- LaCoIr (Imma, orthorhombic): MACE-MPA-0 (machine-learned potential) mean atomic volume 18 Å³/atom
- C15 HfW₂: PET-OMAD-S (machine-learned potential) bulk modulus K 215 GPa
- K2LiAgPbO4 (Cm): HSE06 computed direct gap Eg,dir 1.533 eV
- V₄Co₅Bi₅ (I4̄, tetragonal): HSE06 computed direct gap Eg,dir 1.576 eV
- Al₅N₃PBi (R3m, rhombohedral): PET-OMAD-S (machine-learned potential) heat of formation -0.7 eV atom⁻¹
- HfZrO₂Se₂ (Pmm2, orthorhombic), at p = 2.5 GPa: PBEsol frequency of the lowest Γ-point optical mode (negative values denote imaginary frequencies) 31.99 cm⁻¹
- Ba₃Mg₄Zn₂Sb₆ (P31m, trigonal): HSE06 unit-cell parameter a 8.169 Å, c lattice constant 8.127 Å, density 4.845 g/cc, mean NN distance 2.961 Å, distance from antimony to the closest atom in its first coordination shell 2.819 Å, d_max from Sb to its first coordination shell 2.916 Å
- CaCuO₂ (Pmmn, orthorhombic): MS0 (remark: doubtful: it includes the strain energy of another functional's geometry) heat of formation -1.7 eV atom⁻¹